1. amorphous HfO2 with 6.7 OH per nm², reaction [C4H9S]* + ZnEt2 → Et* + [C4H9S]ZnEt (ZnEt2 = diethylzinc) at a full inhibitor layer of butanethiol (bound by BuSH + OH* → C4H9S* + H2O; 3.3 per nm²), 1.19 nm² cell, gas at 10 Pa: transition-state theory on HSE06-D3(BJ)//r2SCAN+rVV10 (remark: not checked against measurements; from a constrained structure, not a true saddle; one patch of a glass that a learned potential made; the constraint may raise the top; with estimated vibrations) log10 of the first-order rate constant for reaction of the adsorbed species, in s⁻¹, at 250 °C 6.6